* Sc4Ir7Si6 (Im-3m): r²SCAN density 10.90 g/cm³, energy above competing phases -29 meV/atom, cohesive energy 6.64 eV/atom, states at Fermi level 0.37 per eV per atom
* Au2Hf (#139): OFR2 density 17.61 g/cm³, states at Fermi level 0.53 per eV per atom
* Au3In3Pd2 (#55): r2SCAN+rVV10 density 13.41 g/cm³, energy above competing phases 21 meV/atom, cohesive energy 3.89 eV/atom, states at Fermi level 0.29 per eV per atom
* Ca2CuZn2P3 (P63/mmc): r2SCAN+rVV10 density 4.12 g/cm³, energy above competing phases -1 meV/atom, cohesive energy 3.73 eV/atom
* C40 Ge2Ta: r²SCAN density 11.26 g/cm³, energy above competing phases 26 meV/atom, cohesive energy 5.44 eV/atom, states at Fermi level 0.39 per eV per atom [measured: density 11.28 g/cm³ (CrSi2 type, pycnometric)]
* C4Nb5Zr (#12): r²SCAN density 7.43 g/cm³, energy above competing phases 85 meV/atom, cohesive energy 7.44 eV/atom, states at Fermi level 0.40 per eV per atom
* alpha-O4SnW: r²SCAN density 7.36 g/cm³, energy above competing phases 2 meV/atom, cohesive energy 5.79 eV/atom
* ScTc (Pmma): r²SCAN density 6.92 g/cm³, energy above competing phases 234 meV/atom, cohesive energy 5.17 eV/atom, states at Fermi level 1.21 per eV per atom